Simulation summary

As<sub>2</sub>Ga<sub>2</sub>S<sub>3</sub>Te<sub>3</sub> (R3m), biaxial ε<sub>∥</sub> = +1%, (0001) plane | hybrid DFT (HSE06) (remark: doubtful: the average over energy may be far from the value at the Fermi level itself, and can even change the other way) | density of states within about 0.2 eV of the Fermi level 0.057 states/eV per atom
NiAuPd<sub>3</sub>Ag (P-6m2) | DFT (r2SCAN) (remark: doubtful) | density of states within about 0.2 eV of the Fermi level 1.405 states/eV per atom | spin polarisation near the Fermi level -74.25 % | largest spin moment on one atom 0.820 μB
YGe<sub>3</sub> (Cmcm), at a pressure of 2 GPa | hybrid DFT (HSE06) | density of states within about 0.2 eV of the Fermi level 0.289 states/eV per atom | shear modulus (Hill average) 63.08 GPa | Young's modulus (Hill average) 153.1 GPa | Poisson's ratio (Hill average) 0.214 | longitudinal speed of sound in a polycrystal 5.222 km/s | transverse speed of sound in a polycrystal 3.151 km/s
Pd2AgSn6 (C2/m) | DFT (LDA) | density of states within about 0.2 eV of the Fermi level 0.389 states/eV per atom